| compound | space group | functional | remark | relative total energy (R3m phase taken as zero) [meV per atom] |
|---|---|---|---|---|
| 3C-SiC | F-43m | GFN1-xTB (tight binding) | doubtful: it includes the strain energy of another functional's geometry | -15.82 |